the reaction Al(acac)* → Al* + acac* on Ru(0001), acac: acetylacetonate by optB88-vdW//rev-vdW-DF2 (remark: this method puts whole depositions too far uphill) => ΔE of reaction with adsorbates at infinite separation 0.96 eV